At the r²SCAN+rVV10 level, K₂ThS₃ [C2/m, #12] shows a K 3p electron count per atom (filled states) of 6.0, a centre of gravity of the occupied K 3p states with respect to the top of the valence band of -12.25 eV, a Th 6d electron count per atom (filled states) of 2.2, a Th 5f electron count per atom (filled states) of 0.6, a centre of gravity of the occupied Th 5f states with respect to the top of the valence band of -0.49 eV and a S 3p electron count per atom (filled states) of 4.9.
According to r²SCAN+rVV10, RbNaMg2As2 [P4mm] has a Rb 4p electron count per atom (filled states) of 6.0, a centre of gravity of the occupied Rb 4p states with respect to the top of the valence band of -11.39 eV, an As 4s electron count per atom (filled states) of 1.8, a centre of gravity of the occupied As 4s states with respect to the top of the valence band of -9.55 eV, an As 4p electron count per atom (filled states) of 4.9 and a centre of gravity of the occupied As 4p states with respect to the top of the valence band of -1.42 eV.
At the r²SCAN+rVV10 level, C₁₀H₈Br₄CdN₂ [P2₁/c, #14] shows a C 2p electron count per atom (filled states) of 2.8, a centre of gravity of the occupied C 2p states with respect to the top of the valence band of -5.08 eV, a Br 4p electron count per atom (filled states) of 5.3 and a centre of gravity of the occupied Br 4p states with respect to the top of the valence band of -1.57 eV.
According to r²SCAN+rVV10, Hg₂TeS [R3m, #160] has a Hg 5d electron count per atom (filled states) of 10, a centre of gravity of the occupied Hg 5d states with respect to the Fermi energy of -7.15 eV, a Te 5s electron count per atom (filled states) of 1.9, a centre of gravity of the occupied Te 5s states with respect to the Fermi energy of -11.40 eV, a Te 5p electron count per atom (filled states) of 4.9 and a centre of gravity of the occupied Te 5p states with respect to the Fermi energy of -2.56 eV.
According to r2SCAN, Sc₃HfZn₄ [P4/mmm, #123] has a Sc 3d electron count per atom (filled states) of 2.2, a centre of gravity of the occupied Sc 3d states with respect to the Fermi energy of -1.60 eV, a Hf 5d electron count per atom (filled states) of 3.6, a centre of gravity of the occupied Hf 5d states with respect to the Fermi energy of -1.91 eV, a Zn 3d electron count per atom (filled states) of 9.9 and a centre of gravity of the occupied Zn 3d states with respect to the Fermi energy of -7.28 eV.
At the r2SCAN level, Y₂Ru₃Ga [P6₃/mmc, #194] shows a Ga 4p electron count per atom (filled states) of 2.2 and a centre of gravity of the occupied Ga 4p states with respect to the Fermi energy of -3.05 eV.
At the r2SCAN level, Hf₂Pd₈P [Immm, #71] shows a Hf 5d electron count per atom (filled states) of 2.7, a centre of gravity of the occupied Hf 5d states with respect to the Fermi energy of -3.28 eV, a Pd 4d electron count per atom (filled states) of 9.2, a centre of gravity of the occupied Pd 4d states with respect to the Fermi energy of -3.52 eV, a P 3p electron count per atom (filled states) of 3.5 and a centre of gravity of the occupied P 3p states with respect to the Fermi energy of -5.26 eV.
According to r²SCAN+U+rVV10, Fr₂Fe₂Cl₇ [Cm, #8] has a Fe 3d electron count per atom (filled states) of 6.0, a centre of gravity of the occupied Fe 3d states with respect to the top of the valence band of -4.75 eV, a Cl 3p electron count per atom (filled states) of 5.6 and a centre of gravity of the occupied Cl 3p states with respect to the top of the valence band of -2.25 eV.
According to r2SCAN, Ra₂PaAmO₆ [Fm3̄m, #225] has an Am 5f electron count per atom (filled states) of 6.3, a centre of gravity of the occupied Am 5f states with respect to the top of the valence band of -0.70 eV, an O 2p electron count per atom (filled states) of 4.8 and a centre of gravity of the occupied O 2p states with respect to the top of the valence band of -3.96 eV.
At the r²SCAN+rVV10 level, C₁₃H₁₃ClN₂O₃ [P2₁, #4] shows a C 2p electron count per atom (filled states) of 2.7, a centre of gravity of the occupied C 2p states with respect to the top of the valence band of -5.35 eV, a H 1s electron count per atom (filled states) of 0.6, a centre of gravity of the occupied H 1s states with respect to the top of the valence band of -6.47 eV, an O 2p electron count per atom (filled states) of 4.7 and a centre of gravity of the occupied O 2p states with respect to the top of the valence band of -3.87 eV.
According to r²SCAN+rVV10, BaGdAuSe2S [Cmcm] has a Ba 5p electron count per atom (filled states) of 6.0, a centre of gravity of the occupied Ba 5p states with respect to the top of the valence band of -12.92 eV, a Gd 5d electron count per atom (filled states) of 1.9, a Gd 4f electron count per atom (filled states) of 7.1, a centre of gravity of the occupied Gd 4f states with respect to the top of the valence band of -4.97 eV and an Au 5d electron count per atom (filled states) of 9.6.
At the r2SCAN level, PdRhTiSe4 [Cm] shows a Se 4p electron count per atom (filled states) of 4.4 and a centre of gravity of the occupied Se 4p states with respect to the Fermi energy of -3.89 eV.